First-principles data

r2SCAN+rVV10 predicts that Pm-3m KMgH3(110) on F-43m TbNiSb(110) has a separation work of 1.48 J m-2, a shortest film–substrate distance of 1.55 Å and a potential step due to the interface dipole of -0.543 eV.
r2SCAN+rVV10 gives hexagonal CuAlO2(11-20)/Ta2O5(100) a separation work of 1.38 J m-2, a shortest film–substrate distance of 1.79 Å and a potential step due to the interface dipole of -0.373 eV.
r2SCAN+rVV10 predicts that LiI(110)/Cu2SnS3(010) has a separation work of 0.446 J m-2, a shortest film–substrate distance of 2.35 Å and a potential step due to the interface dipole of -0.434 eV.
r2SCAN+rVV10 predicts that P63/mcm Ti5Si3(10-10) on P-6m2 WC(10-10) has a separation work of 5.16 J m-2, a shortest film–substrate distance of 1.99 Å and a ΔΦ (film relative to the substrate) of -1.67 eV.
r2SCAN+rVV10 gives Rb2Se3(010)/Bi2TeO6(010) a separation work of 0.735 J m-2, a shortest film–substrate distance of 2.68 Å and a potential step due to the interface dipole of -2.51 eV.
r2SCAN+rVV10 gives Cu2HgSiTe4(001)/orthorhombic perovskite BaTiO3(100) a separation work of 0.587 J m-2, a shortest film–substrate distance of 1.94 Å and a potential step due to the interface dipole of 0.323 eV.
r2SCAN+rVV10 gives CdTe(110)/YVO4(100) a separation work of 0.526 J m-2, a shortest film–substrate distance of 2.39 Å and a potential step due to the interface dipole of 0.0127 eV.
r2SCAN+rVV10 gives BiCuS2(100)/Ge(111), coincidence cell 2 a separation work of 1.61 J m-2, a shortest film–substrate distance of 2.26 Å and a potential step due to the interface dipole of -0.610 eV.
r2SCAN+rVV10 predicts that P63/mmc LaSeF(10-10) on C2/m Al2O3(100) has a separation work of 0.492 J m-2, a shortest film–substrate distance of 1.85 Å and a potential step due to the interface dipole of -0.156 eV.
r2SCAN+rVV10 predicts that TaSb2(001)/RbNdS2(0001) (remark: this method failed a lab check: work of separation) has a separation work of 0.273 J m-2.
r2SCAN+rVV10 gives ScSi(001)/YPt3(111) a separation work of 3.38 J m-2, a shortest film–substrate distance of 2.35 Å and a ΔΦ (film relative to the substrate) of -0.745 eV.
r2SCAN+rVV10 predicts that the Rh(111)–HfO2(210) (polar orthorhombic hafnia type) interface (remark: this method failed a lab check: a work of adhesion's change between two substrates) has an ideal work of separation (W_sep) of 1.46 J m-2, a work of adhesion (capped at twice the metal surface energy) of 1.46 J m-2 and a θc of 117 deg.
r2SCAN+rVV10 predicts that I4/mmm La2O2Te(101) on F-43m GaAs(111)A, fit 3 has a separation work of 0.837 J m-2, a shortest film–substrate distance of 2.00 Å and a potential step due to the interface dipole of -2.41 eV.
r2SCAN+rVV10 gives BaS3(100)/La4O4Se3(100) a separation work of 0.563 J m-2, a shortest film–substrate distance of 2.93 Å and a potential step due to the interface dipole of 0.407 eV.
r2SCAN+rVV10 predicts that I4/mmm In(110) on P42/mnm RuO2(100), fit 2 has a separation work of 1.62 J m-2, a shortest film–substrate distance of 2.05 Å and a ΔΦ (film relative to the substrate) of -1.71 eV.
r2SCAN+rVV10 gives C2/m Ga4GeO8(001) on C2/m Ga2O3(100) a separation work of 1.20 J m-2, a shortest film–substrate distance of 1.94 Å and a potential step due to the interface dipole of 1.09 eV.
r2SCAN+rVV10 predicts that RbIO3(11-20)/Ge(110) has a separation work of 0.611 J m-2, a shortest film–substrate distance of 1.93 Å and a potential step due to the interface dipole of -1.43 eV.
r2SCAN+rVV10 gives MoP(0001)/TiO2(112) (I41/amd) (remark: this method failed a lab check: work of separation) a separation work of 1.94 J m-2.
r2SCAN+rVV10 gives Pmc21 AlInN2(100) [wurtzite (11-20)] on Pm-3m CsAu(110) a separation work of 0.740 J m-2, a shortest film–substrate distance of 2.80 Å and a potential step due to the interface dipole of 1.36 eV.
r2SCAN+rVV10 gives I41/amd Sn(100) on P6/mmm ThNi2(10-10) a separation work of 2.97 J m-2, a shortest film–substrate distance of 2.46 Å and a ΔΦ (film relative to the substrate) of -0.667 eV.
r2SCAN+rVV10 gives AgAlTe2(101)/Sr3GaN3(10-11) a separation work of 1.20 J m-2, a shortest film–substrate distance of 1.76 Å and a potential step due to the interface dipole of 2.60 eV.
r2SCAN+rVV10 predicts that NiAl(110)/Hf(10-11) has a separation work of 3.74 J m-2, a shortest film–substrate distance of 2.47 Å and a ΔΦ (film relative to the substrate) of 0.911 eV.
r2SCAN+rVV10 gives hexagonal C(0001)/Nb(110) a separation work of 1.55 J m-2, a shortest film–substrate distance of 2.29 Å and a ΔΦ (film relative to the substrate) of -0.524 eV.
r2SCAN+rVV10 gives In(101)/Cs(110), coincidence cell 3 a separation work of 0.661 J m-2, a shortest film–substrate distance of 3.59 Å and a ΔΦ (film relative to the substrate) of 1.84 eV.
r2SCAN+rVV10 gives P63/mmc BaAgP(10-12) on Pnma GeSe(100), fit 2 a separation work of 0.878 J m-2, a shortest film–substrate distance of 2.40 Å and a potential step due to the interface dipole of -1.15 eV.
r2SCAN+rVV10 predicts that SrMg2Sb2(10-11)/SnO2(101), coincidence cell 2 has a separation work of 1.48 J m-2, a shortest film–substrate distance of 1.99 Å and a potential step due to the interface dipole of -1.85 eV.
r2SCAN+rVV10 gives PbZrO3(001)/BaZrO3(100) a separation work of 2.72 J m-2, a shortest film–substrate distance of 2.09 Å and a potential step due to the interface dipole of 1.62 eV.
r2SCAN+rVV10 predicts that Pa-3 CuS2(110) on I4/mcm Nb5Si3(110) has a separation work of 3.95 J m-2, a shortest film–substrate distance of 2.22 Å and a ΔΦ (film relative to the substrate) of 1.39 eV.
r2SCAN+rVV10 predicts that PrSF(001)/Si(100) has a separation work of 1.06 J m-2, a shortest film–substrate distance of 2.31 Å and a potential step due to the interface dipole of -0.392 eV.
r2SCAN+rVV10 gives TlI(010)/Y2Si2O7(010) a separation work of 0.668 J m-2, a shortest film–substrate distance of 2.38 Å and a potential step due to the interface dipole of 1.21 eV.
r2SCAN+rVV10 gives Ni(111) on NaF(001) (rock salt structure) (remark: this method failed a lab check: a work of adhesion's change between two substrates) an ideal work of separation (W_sep) of 0.420 J m-2, a work of adhesion (capped at twice the metal surface energy) of 0.418 J m-2 and a θc of 146 deg.
r2SCAN+rVV10 predicts that Co2FeGa(100)/WN(10-10) has a separation work of 3.84 J m-2, a shortest film–substrate distance of 2.04 Å and a ΔΦ (film relative to the substrate) of -0.846 eV.